Computed values

When the point defect In_Ge (site 1 of 2) in HfZrGe2O8 (#82) (1 out of 4) is calculated with DFT (PBE) (remark: doubtful), the theoretical widest gap near the Fermi level is 3.840 eV.
When the (001) surface of brezinaite (Cr3S4) (C2/m) (10.8 Å film) is calculated with DFT (PBE), the work function is 5.20 eV.
When the (100) face of TiSiO4 (titanium orthosilicate) (#65) (film 15.6 angstroms in thickness) is calculated with DFT (PBEsol), the electron affinity is 6.60 eV.
Experimentally, Fe0.5Ni0.5 (alloy, Fm-3m) has a saturation moment per atom of 1.56 μB (single crystal, 300 K, disordered, volume magnetization). When L10 NiFe is calculated with DFT (PBEsol), the magnetic moment is 1.62 μB/atom.
When Ge3Si2C3 (#156) is calculated with DFT (PBE), the lattice constant a is 3.297 Å and the lattice constant c is 11.78 Å.
When CuZnCl4 (#115) is calculated with PBE+D3(BJ), the largest spin moment on one atom is 0.466 μB.
We ran HSE06 hybrid DFT on the neutral point defect Se_i in Cd2SeTe (#115) (32-atom supercell at +2% (001) epitaxial strain) and found that its theoretical widest gap near the Fermi level is 1.595 eV and its theoretical gap between filled and empty levels is 1.595 eV.
We ran MACE-MPA-0+D3(BJ) (machine-learned potential) on Al2AsSb (#8) and found that its shear modulus (Hill average) is 28.32 GPa, its Young's modulus (Hill average) is 74.86 GPa, its elastic constant C11 is 112.5 GPa, its elastic constant C12 is 48.04 GPa, its elastic constant C13 is 45.62 GPa and its elastic constant C33 is 126.5 GPa.